Calculated properties

We ran DFT-r2SCAN on substitutional aluminum neighboring substitutional arsenic in diamond cubic silicon (charge 0) (remark: such values missed their lab check; one k-point can split like atoms by about 0.3 eV; the frozen core may make Si's shifts 10 to 20% too large) and found that its Si 2p BE(defective) − BE(pristine), initial state only, 3-atom mean for the lower-valued of 2 kinds of site at 3.0 Å from the defect centre is -0.54 eV, its mean Si 2p BE shift vs. defect-free bulk in the initial-state approximation (3 atoms 3.0 Å from the defect centre, higher-valued of 2 groups at this distance) is 0.50 eV, its mean initial-state Si 2p binding energy shift of 2 atoms at 4.0 Å from the defect centre, relative to the pristine crystal is 0.08 eV, its Si 2p BE(defective) − BE(pristine), initial state only, 3-atom mean for the lower-valued of 2 kinds of site at 4.9 Å from the defect centre is -0.09 eV and its mean Si 2p BE shift vs. defect-free bulk in the initial-state approximation (3 atoms 4.9 Å from the defect centre, higher-valued of 2 groups at this distance) is 0.08 eV.